| crystal | symmetry | case | method | κC/(κP + κC) at 300 K (phonon BTE, ML potential) [%] | τ_4ph⁻¹/τ_tot⁻¹ for heat-carrying phonons at T = 300 K (machine-learned potential, Boltzmann equation) [%] | phonon mean-free-path at a normalised accumulated thermal conductivity of 0.5 at 300 K (Peierls–Boltzmann equation, ML interatomic potential) [nm] | aa component of the lattice thermal conductivity tensor at 300 K (phonon Boltzmann equation, ML interatomic potential) [W/m-K] | BTE-calculated LTC along the b axis at 300 K using a machine-learning force field (MLFF) [W/m-K] | κL along c at 300 K (MLIP-BTE) [W/m-K] |
|---|---|---|---|---|---|---|---|---|---|
| ZnGeN2 | Pmc21 | temperature: 300 | Boltzmann equation in PET-MAD, on a structure that the potential relaxed and DFT didn't | 0.16 | 3.7 | 447.2 | 83.32 | 66.94 | 76.30 |